DFT results

DFT-r2SCAN predicts that amorphous In-Ga-O (In:Ga = 3:1) containing one interstitial O2 molecule (at a site beside a void where it rests at charge 0 as a triplet O2 molecule, with O–In bonds of 2.36 Å and 2.50 Å) (remark: a learned potential made the glass; not checked against measurements, and a related check on crystals missed; one site in one model; includes a lasting rearrangement of the glass) has an E_c − ε(−/2−) of 0.23 eV.
DFT-HSE06 predicts that interstitial oxygen near the interface between amorphous HfO2 and the underlying amorphous In2O3 (1.1 Å into the amorphous In2O3 from interface 2, bonded to 2 In + 1 O at charge +2, bonded to 1 Hf + 3 In at charge -2) (remark: one site in one model; one charge is only metastable; the glass itself may hold the carrier; includes a wider rearrangement of the stack; the defect moves or rebonds away from this site; not converged with the cell's size; this method missed its lab check) has a thermodynamic charge-state transition energy (0/-1) measured from the valence band top of amorphous In2O3 of 2.39 eV, a CTL (0/-1) depth below the a-In2O3 CBM of -0.35 eV, a thermodynamic charge-state transition energy (0/-1) measured from the valence band top of amorphous HfO2 of 2.41 eV and a CTL (0/-1) depth below the a-HfO2 CBM of 3.14 eV.
DFT-r2SCAN gives InSb (F-43m) with Zn replacing 6.25% of the In atoms (9.0×10²⁰ cm⁻³) (periodically repeated neutral impurity, at the pure host's r2SCAN+rVV10 lattice constants, SOC not included) (remark: the same calculation in HSE06 missed its lab check) a theoretical dopant-induced band-gap change ΔE_g between host-derived band edges of 0.006 eV.
DFT-r2SCAN gives Pt interstitial migration in α-quartz germanium dioxide (path: the lowest for long-range travel along one line, charge 0) (remark: not checked against measurements) a migration energy ΔE_m of 0.70 eV.
PBEsol on rescaled r2SCAN geometries predicts that an unsupported (112) film with a thickness of 3.05 nm, made of Al3Hf (space group I4/mmm) (TiAl3-type structure, 13 atomic layers, 300 K, conduction along [11-1]) (remark: not checked against measurements) has a ballistic conductance per unit width of 13.1 G₀/nm, a Sharvin conductance per unit cross section G_Sh/A of 0.333 ×10¹⁵ S/m², a ratio of ballistic conductance per cross-sectional area to that of the bulk of 0.687 and a σ/σ_bulk in the constant relaxation time approximation with τ = τ_bulk of 0.466.
DFT-HSE06 predicts that an O dangling bond (backed by one Si) with added F near the interface of SiO2 on Si0.75Ge0.25(001) strained to Si (5.4 Å from interface 1 on the amorphous SiO2 side) (remark: one site in one model; the site was built around H, so may be tight; a lower structure may be missing; the passivant doesn't stay bonded at the defect; the defect moves or rebonds away from this site; not checked against measurements) has a passivation reaction energy relative to F2 molecules, with the Fermi level at Si0.75Ge0.25 midgap (negative if exothermic) of -1.57 eV and a ΔE_pass for HF → 1/2 H2 passivation (exothermic < 0), E_F at midgap of Si0.75Ge0.25 of 1.34 eV.
DFT-HSE06 predicts that an interstitial C defect in the near-interface region of a SiO2/4H-SiC(11-20) stack (1.3 Å into the amorphous SiO2 from interface 2, bonded to 1 C + 1 H + 1 O + 1 Si at charge +2, bonded to 1 O + 2 Si at charge -2) (remark: one site in one model) has a net magnetic moment (spin only) in charge state -1 of 1 μ_B, a shortest bond distance from the C atom, to a neighbouring O, charge state -1 of 1.336 Å, an IAO atomic charge of C for the defect in charge state -1 of -0.45 e and a maximum on-site spin moment from Hirshfeld partitioning, on C, charge state -1 of 0.44 μ_B.
HISS + transition-state theory with r2SCAN prefactors predicts that H_i defect in amorphous In-Ga oxide, cation ratio In:Ga = 1:2 (sample-averaged) (remark: a learned potential made the glass; the activation energy is too high, to judge by measurements) has a log10 of the effective defect diffusivity in cm²/s at 100 °C, Fermi level at the conduction band minimum, including trapping at charge -1 of -20.3, a log10 of the effective defect diffusivity in cm²/s at 200 °C, Fermi level at the conduction band minimum, including trapping at charge -1 of -16.3, a log10 of the effective defect diffusivity in cm²/s at 300 °C, Fermi level at the conduction band minimum, including trapping at charge -1 of -13.7 and a log10 of the effective defect diffusivity in cm²/s at 400 °C, Fermi level at the conduction band minimum, including trapping at charge -1 of -11.8.
In the lab, SiC (3C, F-43m) shows a defect level above the valence band of 0.3 eV (for B, acceptor, shallow boron level) and a defect level above the valence band of 350 meV (for B, shallow acceptor). DFT-HSE06 predicts that a B-on-Si substitution in 3C-silicon carbide (space group F-43m) (total spin moment of 1 μB in the 0 charge state and 0 μB in the -1 charge state) has an ε(0/−) − E_v of 0.40 eV and an E_c − ε(0/−) of 1.83 eV.
HSE06 on r2SCAN geometries predicts that a Ga atom (bonded to 4 O; 3.46 Å from the defect) at an O vacancy (charge +2; the missing O was bonded to 2 Ga and 2 Zn; nearest metals Ga at 1.8 Å, Ga at 2.0 Å, Zn at 2.1 Å, Zn at 2.6 Å and Zn at 3.4 Å) in amorphous Ga-Zn oxide (Ga:Zn = 1:1) (remark: such values missed their lab check; a learned potential made the glass) has a ⁷¹Ga quadrupolar coupling constant C_Q of 9.7 MHz.
RPBE-D3//r2SCAN+rVV10 predicts that H2O2 adsorbed on GaN(0001), with OH on three in four of the top Ga atoms and H2O on the rest (coverage 0.95 per nm², intact) (remark: not checked against measurements; the slab has an unscreened polarization field; the surface is metastable, as it has a lower form; at best metastable, as a reacted form is lower in r2SCAN+rVV10) has an energy of adsorption, negative when adsorption is favorable of -0.69 eV.
DFT-r2SCAN gives a Se-on-O substitution in monoclinic zirconia (space group P21/c) (O site with Zr coordination number 3 and average bond distance 2.09 Å, supercell moment 0 μB for charge +2, 1 μB for charge +1, metastable atomic arrangement for charge +2) (remark: it has rearranged away from the named sites; one charge is never the lowest (negative U); from an extrapolated curve; such barriers missed their lab check, and real ones can be far lower) a height of the crossing point above the initial-state minimum in the configuration coordinate diagram, electron capture at q = +2 of 0.05 eV.
LAK on r2SCAN geometries gives an O atom (bonded to 1 In and 3 Zn; 3.34 Å from the defect) at an O vacancy with one H 2.1 Å away (charge -1; as H on metal; the missing O was bonded to 2 In and 2 Zn; the metals nearest to the vacant site are Zn at 1.7 Å, In at 2.0 Å, Zn at 2.3 Å, In at 2.6 Å and Zn at 2.6 Å) in In-Zn-O in the amorphous phase (In:Zn at. ratio 1:3) (remark: such values missed their lab check; a learned potential made the glass; it may ionize in a larger cell; metals trap two of the electrons, and in HSE06 such forms are almost never as stable as charge +1) a C_Q(¹⁷O) of 2.41 MHz.
rev-vdW-DF2 with HSE06 band edges gives a C-on-Mg substitution in ordered Mg0.25Zn0.75Se (space group P-43m) (ordered structure, atoms exchanged with the bulk elements) (remark: not checked against measurements) a formation energy with the Fermi level at midgap of 7.15 eV and an energetically most favorable charge state, Fermi level halfway between VBM and CBM of 0.00 e.
PBEsol ΔSCF on HSE06 geometries predicts that an N atom (bonded to 4 Ga at 1.94 to 1.99 Å; 3.1 Å from the defect's centre; 6.0 Å into the GaN from the interface at the N face (000-1) of GaN) at an N vacancy (charge 0; spin moment 1 μB; 6.0 Å into the GaN from the interface at the N face (000-1) of GaN) in a stack of Si3N4 on the polar faces of GaN (remark: atoms' shifts narrowly missed their lab check; one small model of the interface) has a N 1s binding-energy shift excluding final-state screening, vs. the same atom with no defect of 0.13 eV and a screening part of the defect-induced N 1s core-level shift (same atom, with vs. without the defect) of -0.14 eV.
PBEsol ΔSCF on r2SCAN+rVV10 geometries gives a surface O atom (bonded to Zn, and to Ta of the adsorbate; accepting an H bond from O; 0.6 Å above the adsorbate-free surface's top heavy atom) beside reacted TaCl5 (split into Cl4Ta (on O and Zn) and Cl (on Zn)) on hydroxyl-terminated wurtzite ZnO(0001) with bridging OH at a surface density of 5.6 nm⁻² (coverage 0.92 × 10¹⁴ cm⁻²) (remark: its lab check passed, but had no case like this; the slab has an unscreened polarization field; the slab's own field lowers the top's lines by roughly 0.2 eV against the substrate's; other products may be lower) an E_B(O 1s) (adsorbate-free surface E_vac = 0, calibrated to one experimental line) of 533.83 eV and a XPS chemical shift of O 1s from the substrate component of 0.30 eV.